Simulation summary

| Crystal | Symmetry | Case | measured | Method | Result |
|---|---|---|---|---|---|
| BiIn3Te6 | P21/m | sheet, 2 layers | - | r²SCAN | calculated direct band gap 0.629 eV |
| nickel bismuth telluride NiBiTe | P3m1 | (11-20) surface plane, t<sub>film</sub> = 4.0 Å | - | SevenNet-l3i5 (machine-learned potential) | surface energy 0.35 J m⁻² |
| Zr<sub>2</sub>CoNiBi<sub>2</sub> intermetallic | P-4m2 | - | - | r²SCAN | density of electronic states g(E) within roughly 0.4 eV on either side of the Fermi level 0.481 states/eV per atom; arithmetic mean of the Voigt and Reuss shear moduli 61.45 GPa; Hill-averaged Young's modulus 158.1 GPa; Poisson's ratio (Voigt–Reuss–Hill average) 0.286; longitudinal wave speed c<sub>L</sub> in a polycrystal 4.541 km s⁻¹; speed of sound (shear waves, polycrystal) 2.485 km s⁻¹ |
| MnSn2 | I4/mcm | - | ordered moment 2.36 μB (CuAl2 (C16) type, for Mn, 77 K, neutron diffraction) | r²SCAN | density of electronic states g(E) within roughly 0.4 eV on either side of the Fermi level 0.587 states/eV per atom; spin polarization around the Fermi energy -36.07 %; maximum local spin moment 3.772 Bohr magnetons |